First-principles data

TaTiSr₂O₆ (P4/mmm), +3% uniaxial deformation along [100] by r2SCAN => theoretical band gap 0.00 eV
ordered W₀.₅Mo₀.₅N (P-3m1), +3% uniaxial deformation along [0001] by rSCAN => density of states within about 0.2 eV of the Fermi level 0.471 states/eV per atom, mean Fermi velocity 7.149 10⁵ m/s
CdS (Fm-3m), on the lattice of MnS by PET-OMat-S (machine-learned potential) => shear modulus (Hill average) 41.61 GPa, Young's modulus (Hill average) 118.2 GPa, elastic constant C11 474.7 GPa, elastic constant C12 136.6 GPa, elastic constant C44 7.02 GPa, Poisson's ratio (Hill average) 0.421 [expt.: unstrained CdS (P63mc): Poisson's ratio = 0.38; unstrained CdS (hexagonal, P63mc): shear modulus = 15 GPa (polycrystal, 293 K), Young's modulus = 42 GPa (293 K, polycrystal average from single-crystal data)]
NbIrS (Pmn2₁) by GW (G₀W₀@PBEsol) (remark: doubtful) => theoretical smallest direct gap 1.081 eV
Sr2NbZrO6 (P4/mmm) by PBEsol => formation energy -3.15 eV/atom
CdCaCl₄, atomically thin sheet by PBE => electron affinity 4.03 eV
CrV₅O₉F₃ (Amm2) by r2SCAN => theoretical gap between filled and empty bands at the mesh's k-points, which can be wider than the band gap (0 if under 0.1 eV) 0.41 eV
W2Mo2SSe7 (Pm) by r2SCAN+D3(BJ) => volume 20.2 Å³/atom